DFT results

| Compound | System | Functional | Remark | Core-level C 1s binding-energy shift (relative to C bonded to 3 H and C in gaseous Hf(NEtMe)4) [eV] |
|---|---|---|---|---|
| amorphous SiO₂ surface with OH at an areal density of 4.1 nm⁻² | C atom (in C3H8HfN; bonded to 3 H and C) of the adsorbed product of the step O-H* + (O)2Hf(NEtMe)2* → (O)3Hf(NEtMe)* + HNEtMe (earlier: Hf(NEtMe)4 binds at O-H and loses NEtMe as HNEtMe, then the grafted group loses NEtMe as HNEtMe to another O-H), coverage 0.69 per nm² | HSE06 ΔSCF on r2SCAN+rVV10 geometries | not checked against measurements; one small patch, and a learned potential made the glass; the surface is metastable, as it has a lower form; the product may have lower forms | 0.34 |